First-principles data

According to optB86b-vdW on r2SCAN geometries, La migration by the vacancy mechanism in RuTi [Pm-3m] (on Ti's site, paired with a vacancy of Ti) (remark: not checked against measurements) has an impurity–vacancy binding energy (positive if attractive) of 0.61 eV.
According to harmonic transition-state theory on r2SCAN+rVV10//rev-vdW-DF2, the reaction Rh(acac)(cod)* + O* → Rh(CH3C(O)CHC(CH2)O)(cod)* + OH* on Rh(100) (acac: acetylacetonate, cod: 1,5-cyclooctadiene) (remark: the same calculation in rev-vdW-DF2 missed its lab check on barriers) has a log10 of the site-normalized forward rate constant in s⁻¹ at unit coverages, 200 °C of 3.1, a log10 of the site-normalized forward rate constant in s⁻¹ at unit coverages, 300 °C of 4.7 and a log10 of the site-normalized forward rate constant in s⁻¹ at unit coverages, 400 °C of 5.9.
According to rev-vdW-DF2 on r2SCAN+rVV10 geometries, one B atom on suspended monolayer hexagonal BN with a tetravacancy of one N and its three bonded neighbours (remark: barely checked against measurements) has an atomic binding energy at the strongest binding site (free-atom reference, exothermic positive) of 10.11 eV and a deepest-site energy referenced to an adatom on the defect-free sheet of -9.45 eV.
According to DD-RSH-CAM, a substitutional Re impurity at the Ga site (Re_{Ga}) in GaAl7N8 [Cm, no. 8] (atomically ordered alloy) (remark: spin-orbit coupling matters here, and is left out; less sure for a partly filled d or f shell) has a charge-state transition level (+/0) referenced to the VBM of 3.73 eV, a charge-state transition level (+/0) under the CBM of 2.26 eV, a charge-state transition level (0/-) referenced to the VBM of 4.52 eV and a charge-state transition level (0/-) under the CBM of 1.47 eV.
According to DFT-r2SCAN, BAs [F-43m, no. 216] (shear plane (001), shear direction [110], remaining stresses zero) has a strain perpendicular to the slip plane at a shear strain of 28% of 6.5 %.
At the B2GP-PLYP-D3(BJ)//ωB97X-D3(BJ) level, the gas-phase dissociative electron attachment e⁻ + SbMe2(tBu) → SbMe(tBu)⁻ + CH3 (remark: not checked against measurements) shows an Eth (thermochemical, 0 K) of 1.50 eV.
According to LC-ωPBE-D3(BJ)/SMD//B3LYP-D4, the reaction in water in which HF, acting with HCl, cleaves the Si–N bond of a Si(CH3)3-NHSiH3 cluster used to model SiCN (direct reaction with 1 M pre-associated etchant without forming an adduct, 3 extra explicit solvent waters) (remark: this method missed its lab check) has a Gibbs free energy of the reactant complex relative to the separated reactants at 25 °C of -18.7 kJ/mol, a ΔG‡ relative to separated reactants (Si–F forming, Si–N breaking, 2 H transfers, 25 °C) of 21.3 kJ/mol and a relative Gibbs energy of the post-reaction complex (25 °C, separated reactants as zero) of -57.5 kJ/mol.
At the DFT-HSE06 level, a substitutional Si impurity at the B site neighboring a vacancy on the N sublattice (Si_{B}–V_{N}) in h-BN [P63/mmc, no. 194] (at the measured lattice, charge +1, spin 1/2, about C2 symmetry, nucleus: B with 3 N at 1.43 to 1.44 Å, 2.45 Å from the atom with the most spin, mean of 2 alike) (remark: in a test radical the isotropic part was over 25% off the all-electron value) shows an a_iso(¹¹B) of 13.7 MHz and a b(¹¹B) (A∥ = a + 2b) of 1.81 MHz.
At the r2SCAN on HSE06 geometries level, a N-on-O antisite neighboring a N-on-O antisite (N_{O}–N_{O}) in Si2N2O [Cmc21, no. 36] (charge +1, spin 1/2, about Cs symmetry, nucleus: N with 3 Si at 1.70 to 1.73 Å, 2.75 Å from the atom with the most spin, mean of 2 alike) (remark: in a test radical the isotropic part was over 25% off the all-electron value) shows an isotropic hyperfine parameter A_iso of ¹⁴N of 3.21 MHz and a nitrogen-14 anisotropic hyperfine parameter (A∥ − a)/2 of 1.15 MHz.
At the DFT-r2SCAN level, an O vacancy holding one H (charge 0; as H on metal; the missing O was bonded to 3 Ga; nearest metals Ga at 1.8 Å, Ga at 2.1 Å, Ga at 2.3 Å, Zn at 2.8 Å and Ga at 3.1 Å) in amorphous In-Ga-Zn-O (In:Ga:Zn = 1:4:1) (remark: not checked against measurements; a learned potential made the glass; this form is never the stable one in HSE06) shows an In, Ga and H hyperfine-induced ESR width (SD of the full spectrum about its centre) of 172.3 mT, a standard deviation of the complete electron paramagnetic resonance line shape from hyperfine coupling to all indium, gallium and hydrogen nuclei but the single largest contributor of 18.9 mT and an effective fraction of the ~170-atom cell over which the spin is delocalised (participation ratio) of 0.019.
At the DFT-r2SCAN level, an O atom (bonded to 1 In and 2 Zn; 3.72 Å from the defect) at interstitial H (charge +1; as a hydroxyl; nearest metals Zn at 2.5 Å, Zn at 2.6 Å, Ga at 3.3 Å, Zn at 3.4 Å and In at 3.4 Å) in amorphous InGaZnO4 of low density (5.24 g/cm³) (remark: not checked against measurements; a learned potential made the glass; includes a lasting rearrangement of the glass; without the cell's charged background, about 0.2 eV higher per unit of positive charge; with the core hole its sign may differ) shows an initial-state O 1s core-level shift (CLS) from the mean O binding energy in the defect-free film of -0.30 eV and an initial-state contribution to the O 1s binding energy shift, referenced to the same atom with no defect present of -0.07 eV.
According to r2SCAN-D4/SMD//B3LYP-D4, the aqueous oxidation of the Si-As bond of SiF3-AsH2 (a cluster model of arsenic-doped silicon) by HO2⁻ (3 further explicit waters, etchant at 1 mol/L, multistep oxidation) (remark: this method missed its lab check; no saddle was found, so a constrained structure stands in for it; in ωB97M-V/SMD it lies below a neighboring minimum, so is no barrier from that side) has a relative Gibbs energy of TS1 (Si-O formation, 25 °C, separated reactants taken as zero) of 21.3 kJ/mol.
According to r2SCAN ΔSCF on r2SCAN+rVV10 geometries, a surface O atom (bonded to 3 Y, and to In of the adsorbate; 0.2 Å below the adsorbate-free surface's top heavy atom; one of 2 alike) beside the adsorbed product of the step O-H* + InMe3 → O-InMe2* + CH4 on bixbyite (Ia-3) Y2O3 with a hydroxylated (111) face carrying bridging OH at an areal density of 3.1 nm⁻² (surface concentration Γ = 0.52 nm⁻²) (remark: its lab check passed, but had no case like this; the product may have lower forms) has an O 1s core-level binding energy (CLBE, from the surface's pre-adsorption vacuum level, aligned to one measured peak) of 533.15 eV, a binding energy offset of the oxygen 1s photoemission peak from the substrate's own peak of 0.26 eV, an initial-state term of ΔEB(O 1s) relative to the substrate line of 0.30 eV and a final-state contribution to the O 1s core-level shift relative to the substrate peak of -0.04 eV.
At the DFT-r2SCAN level, an O atom (bonded to 1 Ga and 3 Zn; 3.37 Å from the defect) at an O vacancy (charge 0; the missing O was bonded to 2 Ga and 1 Zn; nearest metals Zn at 1.5 Å, Ga at 1.6 Å, Ga at 2.5 Å, Zn at 3.0 Å and Ga at 3.3 Å) in amorphous Ga-Zn oxide (Ga:Zn = 1:1) (remark: not checked against measurements; a learned potential made the glass; with the core hole its sign may differ) shows an initial-state O 1s core-level shift (CLS) from the mean O binding energy in the defect-free film of 0.35 eV and an initial-state contribution to the O 1s binding energy shift, referenced to the same atom with no defect present of -0.35 eV.
At the DFT-r2SCAN level, an O atom (bonded to 3 Zn; 2.78 Å from the defect) at interstitial H (charge +1; as a hydroxyl; nearest metals Zn at 2.4 Å, Zn at 2.4 Å, Zn at 2.4 Å, Ga at 2.6 Å and Zn at 2.8 Å) in amorphous GaZnO_x (Ga/Zn = 1/2) (remark: such values missed their lab check; a learned potential made the glass; includes a lasting rearrangement of the glass) shows a ¹⁷O quadrupolar coupling constant C_Q of 3.73 MHz and an EFG asymmetry parameter η of 0.49.
According to r2SCAN+rVV10, the etch step (*O)3SiCl + HF(g) + H2O(g) → (*O)2SiClF + *OH + H2O(g) (HF breaking the Si-O back bond, with H2O as the proton's relay) on (101) surface of α-cristobalite SiO2 with 4.9 chlorine atoms per square nanometer (1.63 nm² supercell) has a highest occupied eigenvalue of the reacted slab, referenced to the vacuum level, with no gas-phase products present of -8.39 eV, a lowest unoccupied energy level of the slab relative to vacuum after the reaction step and removal of any gaseous product of -1.71 eV and an outward surface dipole change per cell from before to after the step, with any gas-phase product removed of 0.06 e Å.
At the DFT-r2SCAN level, the 15 O atoms (those within 4 Å of the defect) at an O vacancy holding one H (charge -1; as H on metal; the missing O was bonded to 4 In; nearest metals In at 2.0 Å, In at 2.2 Å, In at 2.4 Å, In at 2.6 Å and Ga at 3.4 Å) in amorphous In-Ga oxide (In:Ga = 2:1) (remark: not checked against measurements; a learned potential made the glass; it may ionize in a larger cell; metals trap two of the electrons, and in HSE06 such forms are almost never as stable as charge +1; includes a lasting rearrangement of the glass; without the cell's charged background, about 0.2 eV higher per unit of positive charge) shows an average initial-state O 1s core-level binding energy shift relative to the same atoms in the defect-free structure of 0.23 eV.
According to HISS, substitutional Mg (Mg_{C}) in C [Fd-3m, no. 227] (net spin moment: 3 μB for charge +1, 2 μB for charge 0) (remark: such values missed their lab check) has an E(q = +1, Req of q = 0) − E(q = +1, Req of q = +1) of 0.19 eV, an electron–phonon coupling strength (Huang–Rhys factor) in charge state +1, from the geometry of charge state 0 of 2.7, an effective vibrational quantum ħΩ at charge +1 along the generalized coordinate Q between charge states +1 and 0 of 72 meV, an E(q = 0, Req of q = +1) − E(q = 0, Req of q = 0) of 0.21 eV, an electron–phonon coupling strength (Huang–Rhys factor) in charge state 0, from the geometry of charge state +1 of 2.7 and an effective vibrational quantum ħΩ at charge 0 along the generalized coordinate Q between charge states +1 and 0 of 80 meV.
According to r2SCAN+rVV10, a w-Al0.67Sc0.33N(0001) capacitor (Mo(110) electrodes, shorted, V = 0) (8 cation planes thick, ordered alloy with zigzag chains of the rarer cation, bcc Mo strained to fit the film, abrupt single-domain model, with 1/3 N removed and 1/3 O added for each outermost cation at its top interface, polarized toward the top interface, at the interface that the polarization points toward) (remark: not checked against measurements) has a distance along the interface normal from the film's last cations to the 1st electrode layer of 2.52 angstrom, a buckling of the interfacial electrode plane of 0.30 angstrom, an area-normalized Bader charge of the adjacent half-electrode of -3.57 e/nm², a mean Bader charge on the outermost nitrogen atoms of the film of -2.21 e, a mean Bader charge on the outermost oxygen atoms of the film of -1.68 e and a maximum protrusion of film nitrogen beyond the film's outermost cations of -0.51 angstrom.
According to r2SCAN+rVV10, a lone Pt adatom at a square-microfaceted A step on Ni(111) has an adsorption energy difference between the foot of the step and the terrace (step minus terrace, negative if the step is favored) of -1.315 eV.
According to RPBE//rev-vdW-DF2, the WCl6 + (CH3)2NNH2 reaction WCl6(g) + 2 (CH3)2NNH2(g) → W(s) + 2 CH3NCH2(g) + N2(g) + 6 HCl(g) (remark: this method missed its lab check, putting depositions too far uphill) has a reaction energy (electronic) of 1.17 eV, a ΔrG at 200 °C, pi = 1 bar for every gas of -3.87 eV, a ΔrG at 300 °C, pi = 1 bar for every gas of -4.75 eV and a ΔrG at 400 °C, pi = 1 bar for every gas of -5.63 eV.
At the PBEsol ΔSCF on r2SCAN+rVV10 geometries level, a Zr atom (in C4H11N2Zr; bonded to 2 N and C, and to 2 O of the surface) of the adsorbed product of the step O-Zr(NMe2)3* → O-Zr(NMe2)(NMeCH2)* + HNMe2 (earlier: Zr(NMe2)4 binds at O-H and loses NMe2 as HNMe2) on hydroxylated monoclinic ZrO2(-111) surface (4.5 bridging OH/nm²) (surface concentration Γ = 0.75 nm⁻²) (remark: not checked against measurements; the product may have lower forms; less sure for a transition metal in a compound) shows a core-level Zr 3d5/2 binding-energy shift relative to Zr bonded to 4 N in gaseous Zr(NMe2)4 of -0.16 eV.
At the HISS level, an S vacancy with 2 F atoms added near the interface between amorphous HfO2 and monolayer MoS2 (distance to interface 1 = 1.5 Å, in 1L-MoS2) (remark: one site in one model; a nearby site is lower; a lower state of another sort isn't counted; a broken-symmetry spin state; not checked against measurements) shows a passivation energy gain relative to 2 free F atoms (positive = bound), for charge -1 both with and without the added atoms of 8.17 eV.
According to DFT-r2SCAN, the polar Pca2₁ phase of ZrO2 with 3.12 cat.% V and N on 1.56% of anion sites (stress-free, one Zr31VO63N SQS, most favourable unconstrained ferroelectric reversal path identified in a cell of 32 f.u.) (remark: not checked against measurements) has a switching barrier Eb of 28.7 meV per formula unit.
At the r2SCAN+rVV10 level, the reaction O-H* + CoCp2 → O-Co(C5H5)* + CpH (first ligand exchange) on hydroxylated m-HfO2(-111) (2.3 terminal OH nm⁻², 2.3 bridging OH nm⁻²) (surface cell area 1.31 nm²) (remark: its electronic state is in doubt) shows a r(Co-O), bond formed, in the product geometry of 1.96 angstrom.
At the ωB97M-V/SMD//B3LYP-D4 level, the aqueous cleavage of the Ge-O bond of Ge(GeH3)2(OH)-OGeH3 (a cluster model of germanium's native oxide) by HF with H3O⁺ (3 further explicit waters, etchant at 1 mol/L, its parts already together, direct path with no adduct) (remark: this method missed its lab check; a lower path may exist) shows a ΔG‡(25 °C, largest rise from reactants or any earlier minimum, incl. off-path) of 15.4 kJ/mol and a log10 of the pseudo-first-order Eyring rate constant per bond in s⁻¹ at 25 °C and 1 mol/L preassociated etchant of 10.1.
According to r2SCAN+rVV10, a surface Si atom (bonded to 3 Ge, and to Cl of the adsorbate; 0.5 Å below the adsorbate-free surface's top heavy atom) beside reacted SiCl4 (split into Cl3Si (on Ge) and Cl (on Si)) on bare Si0.5Ge0.5(100), with buckled dimers (p(2×2)) (coverage 0.82 per nm²) (remark: one random arrangement of the alloy; other products may be lower) has a smallest bonded Si–Ge distance of 2.39 angstrom, a longest Si–Ge bond length of 2.45 angstrom and a substrate–adsorbate bond distance d(Si–Cl) of 2.08 angstrom.
According to DFT-HSE06, V_O–S complex near the a-HfO2/a-InGaZnO4 interface (depth in a-HfO2 = 5.7 Å, relative to interface 1) (remark: one site in one model; a lower structure may be missing; the passivant doesn't stay bonded at the defect; includes a wider rearrangement of the stack; an unsure charge correction; not checked against measurements) has a passivation reaction energy with bulk orthorhombic S8 as atom reservoir (exothermic if negative), Fermi level at midgap of amorphous InGaZnO4 of -6.30 eV and an E_pass for H2S passivation with H2 evolution, negative if exothermic, EF = midgap of amorphous InGaZnO4 of -5.87 eV.
At the r2SCAN on r2SCAN+rVV10 geometries level, an O atom (bonded to N and Ga of the surface; accepting an H bond from N) of reacted atomic O (turned into H2NO (with NH2 from the slab, on Ga)) on GaN(10-10) with one NH2 on each surface Ga atom and one H on each surface N atom (surface concentration Γ = 1.01 nm⁻²) (remark: other products may be lower) shows an atoms-in-molecules (AIM) charge on O in the ground state of -0.84 e, a Bader charge on core-ionised O, counting the hole's positive charge of -0.47 e and a ΔN_Bader of the adsorbate (core-hole state minus ground state, overestimates charge transfer) of 0.63.
At the DFT-HSE06 level, a Ge atom (bonded to 1 F at 1.75 Å, 1 Si at 2.45 Å and 2 Ge at 2.47 to 2.50 Å; bonded to the added F; 0.5 Å into the Si0.25Ge0.75 from the interface) at a Ge dangling bond (backed by two Ge and one Si) with added F (charge 0; 0.2 Å into the amorphous SiO2 from the interface) in a stack of SiO2/relaxed Si0.25Ge0.75(001) (remark: one small model of the interface; the alloy is an ordered stand-in) shows a net charge on Ge from ground-state IAO population analysis of 0.47 e.
At the r2SCAN ΔSCF on r2SCAN+rVV10 geometries level, an O atom (in F2HOTi; bonded to H and Ti, and to Ti of the surface; donating an H bond to O) of the adsorbed product of the step O-TiF3* + H2O → O-TiF2(OH)* + HF (earlier: TiF4 binds at O-H and loses F as HF) on hydroxylated anatase TiO2(001) surface (4.7 terminal OH/nm²) (surface concentration Γ = 0.78 nm⁻²) (remark: its lab check passed, but had no case like this; the real surface's full reconstruction is left out; the product may have lower forms) shows an O 1s core-level binding energy (CLBE, from the surface's pre-adsorption vacuum level, aligned to one measured peak) of 536.73 eV, a binding energy offset of the oxygen 1s photoemission peak from the substrate's own peak of 1.07 eV, an initial-state term of ΔEB(O 1s) relative to the substrate line of -0.03 eV and a final-state contribution to the O 1s core-level shift relative to the substrate peak of 1.10 eV.
According to LAK on r2SCAN geometries, an O atom (bonded to 2 In and 1 Ga at 1.87 to 2.16 Å) in amorphous InGaO_x (In/Ga = 3/1) (pristine, quenched model 8) (remark: such values missed their lab check; a learned potential made the glass) has a ¹⁷O quadrupolar coupling constant C_Q of 3.93 MHz.